Simulation summary

At the PET-MAD-S 1.6 (machine-learned potential) level, ordered In0.6Al0.2Ga0.2P0.2As0.8 in C2 ((100) in-plane biaxial strain of -4.5%, no out-of-plane cell relaxation) shows a strain energy of 48.81 meV atom⁻¹ and a mean biaxial stress (tension positive) of -7.554 GPa.

According to PBEsol, ReGe in P213 has a formation energy per atom of 0.08 eV atom⁻¹.

According to MACE-MPA-0 (machine-learned potential), AuPb2O2I in R-3m has a Hill-averaged shear modulus GH of 5.56 GPa, a modulus of elasticity (Hill average) of 16.09 GPa, an elastic modulus C11 of 60.58 GPa, an elastic modulus C12 of 40.09 GPa, an elastic modulus C13 of 44.88 GPa and an elastic modulus C33 of 75.68 GPa.

At the r2SCAN level, Pd2B in Pnnm (under 4 GPa) shows a calculated band-gap energy of 0.00 eV.

According to GLLB-SC, RbAlSe2O8 in P-3m1 (at 8 GPa) (remark: doubtful) has a direction-averaged hole mass mh (harmonic mean) of 3.294 m_0.

At the r2SCAN level, Fe2S3 in R-3c shows a density of electronic states g(E) within roughly 0.2 eV on either side of the Fermi level of 0.541 states/eV per atom.

At the PBEsol level, CuFe2Ca2 in Immm (remark: not the ground state) shows a B0 of 53 GPa.

According to mBJ, Ni2In-type SrF2 in P63/mmc (at 12 GPa) has a calculated band-gap energy of 8.31 eV.